At the HSE06 level, Li7Mg5Ni4Ag2 in Cm (remark: doubtful: it includes the strain energy of another functional's geometry) shows a ΔE_mix vs. P-3m1 Mg₆Ni₂Ag and P-3m1 Li₆Ni₂Ag of -18.94 meV/atom.